Simulation summary

Task: estimate the rVV10 result for Nb2CP2 (C2/m, No. 12).
Answer: average Nb-site bond length (3 nearest neighbors) 2.241 Å